Computed values

At the revTPSS level, Se<sub>Te</sub> (3-fold site) in Rh<sub>5</sub>Te<sub>8</sub> (P-3m1) (substituted fraction x = 1/16) shows a density of states N(E) averaged over approximately E<sub>F</sub> ± 0.4 eV of 0.549 states/eV per atom. At the HSE06 hybrid DFT level, the (001) surface of Ca3TaN3 (Cmcm) (5.1 Å film) shows a calculated band gap of 1.6 eV.